| crystal | symmetry | case | method | remark | result |
|---|---|---|---|---|---|
| Si5C | Imm2, no. 44 | under 6 GPa pressure | DFT-PBEsol | doubtful | electron-phonon coupling constant λ 0.229; electrons' mean free path at 300 K 11.75 nm |
| NaIn2ClBr2 | I4/mmm, no. 139 | - | DFT (r2SCAN) | - | hole mass (harmonic mean over directions) 0.434 m_e |